Computed values

At the r2SCAN level, beta-NaGaO2 shows a formation enthalpy of -2.06 eV per atom.
According to r2SCAN, Cd2Se7O16 (P1, #1) has a magnetic moment per atom of 0.00 μB per atom.
In experiments on CaB2O4 (Pbcn), the density is 2.715 g/cm³ (single crystal, X-ray density, X-ray diffraction). At the HSE06 level, CaB2O4(I) shows a theoretical min. direct gap of 7.20 eV, a calculated density of 2.67 g cm⁻³ and a formation energy ΔEcp relative to the most competing phases of 24 meV atom⁻¹.
According to Meep, on r²SCAN with the gap of HSE06, TaPtGa (F-43m) has a polarization extinction ratio (PER) of the wire grid at 365 nm of 45.4 dB and a 365 nm transmittance as a wire-grid polarizer of 63 %.
At the Boltzmann equation in PET-MAD, on a structure that the potential relaxed and DFT didn't level, La2Hf2O5S2 (I4/mmm, #139) (temperature: 300) shows a κC/(κP + κC) at 300 K (phonon BTE, ML potential) of 3.06 %, a τ_4ph⁻¹/τ_tot⁻¹ for heat-carrying phonons at T = 300 K (machine-learned potential, Boltzmann equation) of 5.5 %, a MLIP-BTE mean free path Λ50 at 50% thermal conductivity accumulation at 300 K of 51.7 nm, a 300 K lattice thermal conductivity (LTC) along a from the Peierls–Boltzmann equation using a machine-learned potential of 10.31 W/(m·K), a κ_lat along the b axis at 300 K from the phonon Boltzmann equation with a machine-learned potential of 10.31 W/(m·K) and a lattice contribution to the c-axis thermal conductivity at 300 K from Boltzmann transport theory with a machine learning potential (MLP) of 4.15 W/(m·K).
At the DD-r²SCANH with spin-orbit coupling level, Mg5CdS6 (C2/m, #12) shows a theoretical band gap Eg of 3.79 eV.
At the HSE06 level, K3As4OBr2Cl4F7 (P1) shows a formation enthalpy of -1.78 eV per atom.
According to r2SCAN, Si2As2O7 (C2, #5) has an average volume per atom of 15.9 Å³ per atom.